Calculated properties

crystal & space group & system & method & remark & result & lab value \\
\hline
Ba-Pt-Sn compound BaPtSn$_3$ & I4mm, #107 & neutral antisite platinum on the tin sublattice (9-fold site), 25-atom cell, from the pure elements & DFT-PBEsol & - & ΔE$_f$ 0.08 eV & - \\
Hf-Zr compound HfZr$_2$ & P$\bar{6}$2m, #189 & tantalum at the zirconium position (next to 6 Hf and 6 Zr), 6.25% Ta & DFT-PBEsol & - & average DOS within approximately ±0.4 eV of the Fermi level 1.171 states/eV per atom & - \\
Y$_2$CuSe (yttrium copper selenide) & R$\bar{3}$m, #166 & neutral antisite copper on the yttrium sublattice, 28-atom cell & DFT (r2SCAN) & - & average DOS within approximately ±0.4 eV of the Fermi level 0.668 states/eV per atom & - \\
Mn-Co-Ni compound Mn$_2$CoNi$_5$ & P4/mmm, #123 & silver at the manganese position (next to 12 Ni), 1 in 8 & PBEsol+DMFT & - & highest long-lived on-site d-electron moment in the paramagnetic (PM) phase 3.505 μB; largest unscreened (instantaneous) d-shell local moment 3.668 μB & - \\
Fe-Ni compound Fe$_3$Ni$_4$ & Immm, #71 & (0 1 0) facet, 8.8 Å film & DFT-PBEsol & - & average DOS within approximately ±0.2 eV of the Fermi level 1.036 states/eV per atom; spin polarisation near the Fermi level -59.76 %; maximum local spin moment 2.860 μB & - \\
AgGaSTe & Cc, #9 & indium at the gallium position, 1 in 8 & hybrid DFT (HSE06) & - & computed width of the largest electronic gap close to E$_F$ 1.508 eV; computed occupied-unoccupied gap 1.508 eV & - \\
V$_2$CS & P6$_3$/mmc, #194 & magnesium at the vanadium position, 1 in 16 & DFT (r2SCAN) & doubtful: it includes the strain energy of another functional's geometry & energy of substitution 0.76 eV & - \\
GaAlAsSb & Pmm2 & (010) surface, 18.8 Å film & WC & - & conduction band minimum below the vacuum level 4.02 eV & - \\
AgAu3Al4O8 & Imm2 & - & SevenNet-l3i5 (machine-learned potential) & - & atomic volume 11.5 Å³/atom & - \\
Ti2CrCo & P4/mmm & - & hybrid DFT (HSE06) & - & average DOS within approximately ±0.4 eV of the Fermi level 0.632 states/eV per atom & - \\
Pb4SnSe2Te3 & I4mm & - & hybrid DFT (HSE06) & - & computed E$_g$ (direct) 0.483 eV & - \\
Hf-Ga compound Hf$_2$Ga$_5$ & P4/mbm, #127 & (1 0 0) facet, 14.0 Å film & DFT-PBEsol & - & WF 4.01 eV & - \\
AlGa$_4$NP$_4$ & P1, #1 & - & MACE-MPA-0+D3(BJ) (machine-learned potential) & - & polycrystalline P-wave velocity 6.070 km/s; transverse acoustic velocity v$_T$ in polycrystalline form 3.276 km/s; Debye temperature from elastic wave velocities 415.8 K & - \\
TiPd$_5$Sb (titanium palladium antimonide) & P4/mmm, #123 & neutral palladium-site vacancy (10-fold site), 28-atom cell & r2SCAN+D3(BJ) & - & average DOS within approximately ±0.4 eV of the Fermi level 0.554 states/eV per atom & - \\
MgZr$_4$Se$_8$ (magnesium zirconium selenide) & C2/m, #12 & sulfur at the selenium position (site 1 of 3), 1 in 16 & DFT (r2SCAN) & - & average DOS within approximately ±0.4 eV of the Fermi level 0.398 states/eV per atom & - \\
γ-InSe & R3m & - & r2SCAN+rVV10 & - & computed width of the largest electronic gap close to E$_F$ 0.797 eV; computed occupied-unoccupied gap 0.797 eV & band gap 1.25 eV (γ, single crystal, 298 K, PL peak energy, exfoliated multilayer flake about 20 nm thick, photoluminescence) \\